Simulation summary

Crystal  Space group  Theory  ρ [g/cm³]  Decomposition energy (negative if stable) [meV atom⁻¹]  Cohesive energy [eV atom⁻¹]  Total DOS at the Fermi energy [per eV per atom]  observed
PaCu4Al2  I4/mmm  DFT-r2SCAN  8.69  22  4.40  0.51  -
luberoite (Pt5Se4)  -  DFT-r2SCAN  12.69  -39  4.65  0.31  density 12.79 g/cm³ (luberoite, measured specific gravity, synthetic)